| compound | symmetry | method | calculated band gap [eV] |
|---|---|---|---|
| InGaAl2Se6 | P-3m1, no. 164 | SCAN | 0.00 |